HSE06-D3(BJ)//r2SCAN+rVV10 predicts that a neutral Bi atom on Si's site in clean Si(001)-(2×1) under −3.0% biaxial strain (2.22 nm² cell) (remark: r2SCAN+rVV10 missed its lab check; its electronic state is in doubt; may include the trapping of the dopant's carrier) has a segregation energy from the ninth atomic layer to the top atomic layer (negative if favourable) of -2.38 eV, a segregation energy from the ninth atomic layer to the second atomic layer (negative if favourable) of -0.73 eV, a segregation energy from the ninth atomic layer to the third atomic layer (between the dimer rows) (negative if favourable) of -0.45 eV, a segregation energy from the ninth atomic layer to the third atomic layer (under a dimer row) (negative if favourable) of -0.30 eV, a segregation energy from the ninth atomic layer to the fourth atomic layer (between the dimer rows) (negative if favourable) of -0.44 eV and a segregation energy from the ninth atomic layer to the fourth atomic layer (under a dimer row) (negative if favourable) of -0.21 eV.
r2SCAN+rVV10 predicts that a neutral S atom on Si's site in Si(001)-(2×1)-Br surface (2.36 nm² cell) (remark: this method missed its lab check; includes a rearrangement of the surface; other bonds change too) has a segregation energy from the ninth atomic layer to the top atomic layer (negative if favourable) of 0.00 eV.
HSE06-D3(BJ)//r2SCAN+rVV10 gives a neutral Sn atom on Si's site in clean Si(001)-(2×1) under +3.0% biaxial strain (2.51 nm² cell) (remark: r2SCAN+rVV10 missed its lab check) a segregation energy from the ninth atomic layer to the top atomic layer (negative if favourable) of -0.74 eV, a segregation energy from the ninth atomic layer to the second atomic layer (negative if favourable) of -0.24 eV, a segregation energy from the ninth atomic layer to the third atomic layer (between the dimer rows) (negative if favourable) of -0.36 eV, a segregation energy from the ninth atomic layer to the third atomic layer (under a dimer row) (negative if favourable) of 0.11 eV, a segregation energy from the ninth atomic layer to the fourth atomic layer (between the dimer rows) (negative if favourable) of -0.25 eV and a segregation energy from the ninth atomic layer to the fourth atomic layer (under a dimer row) (negative if favourable) of 0.20 eV.
r2SCAN+rVV10 gives a neutral Pb atom on Si's site in H-covered Si(001)-2×1, strained by +3.0% in its plane (2.51 nm² cell) (remark: this method missed its lab check) a segregation energy from the ninth atomic layer to the top atomic layer (negative if favourable) of 0.01 eV, a segregation energy from the ninth atomic layer to the second atomic layer (negative if favourable) of -0.27 eV, a segregation energy from the ninth atomic layer to the third atomic layer (between the dimer rows) (negative if favourable) of -0.40 eV, a segregation energy from the ninth atomic layer to the third atomic layer (under a dimer row) (negative if favourable) of 0.15 eV, a segregation energy from the ninth atomic layer to the fourth atomic layer (between the dimer rows) (negative if favourable) of -0.27 eV and a segregation energy from the ninth atomic layer to the fourth atomic layer (under a dimer row) (negative if favourable) of 0.21 eV.
HSE06-D3(BJ)//r2SCAN+rVV10 gives a neutral Bi atom on Ge's site in Ge(001)-(2×1)-Cl surface (1.28 nm² cell) (remark: r2SCAN+rVV10 missed its lab check; includes a rearrangement of the surface; other bonds change too; the dopant has lost some of that site's bonds) a segregation energy from the ninth atomic layer to the top atomic layer (negative if favourable) of -0.59 eV.